First-principles data

Within HISS, an O vacancy with added H near the interface of monoclinic HfO2(001) on amorphous SiO2 (5.9 Å into the monoclinic HfO2 from interface 1) (remark: one site in one model; a metastable level in HSE06; the passivant doesn't stay bonded at the defect; its depth differs with its charge; the same calculation in HSE06 missed its lab check) is found to have a transition level above valence band of monoclinic HfO2 (+3/+2) of 4.03 eV and a transition level above valence band of monoclinic HfO2 (+2/+1) of 1.56 eV.